DFT results

* platinum monosilicide [Pnma, no. 62], freestanding (100) thin film (t = 1.68 nm), 24 atomic layers, both faces Si-terminated and cut 0.96 Å above the next Pt layer, 300 K, current along [010]: PBEsol on rescaled r2SCAN geometries (remark: not checked against measurements) ballistic electrical conductance per unit transverse length 7.57 G₀/nm, ballistic conductance per unit area 0.350 ×10¹⁵ S/m², ratio of ballistic conductance per cross-sectional area to that of the bulk 0.805, conductivity relative to bulk at the same constant relaxation time 0.693